First-principles data

When a substitutional chromium atom (Cr_Ge) in diamond-cubic Ge (net charge: -1, number of unpaired electrons: 3) is calculated with PBEsol (partly with r2SCAN force constants) + T-matrix (remark: not checked against measurements; leaves out scattering by the defect's spin or reorientation; from a small supercell, whose images affect the defect strongly; the host's gap nearly or wholly closes in this functional), the lowest resonance frequency of phonon scattering from scattering phase shifts, sharp and broad resonances alike is 1.1 THz.
We ran PBEsol (partly with r2SCAN force constants) + T-matrix on a boron substitutional on tin (B_Sn) in rutile SnO2 [P42/mnm] (charge state -1, B relaxed off-center, resembling an interstitial–vacancy pair) (remark: not checked against measurements; the defect's scattering is probably a little low; a charged defect's resonance can depend on the cell's size) and found that its lowest resonance frequency of phonon scattering from scattering phase shifts, sharp and broad resonances alike is 2.7 THz.
We ran r2SCAN + T-matrix on interstitial Ni in 4H-SiC [P63mc] (4H polytype, neutral) (remark: not checked against measurements) and found that its lowest resonance frequency of phonon scattering from scattering phase shifts, sharp and broad resonances alike is 4.9 THz.
When interstitial manganese (Mn_i) in corundum (Al2O3) (net charge: +3, number of unpaired electrons: 2) is calculated with PBEsol (partly with r2SCAN force constants) + T-matrix (remark: not checked against measurements; the defect's scattering is probably a little low; a charged defect's resonance can depend on the cell's size; leaves out scattering by the defect's spin or reorientation), the lowest resonance frequency of phonon scattering from scattering phase shifts, sharp and broad resonances alike is 6.3 THz.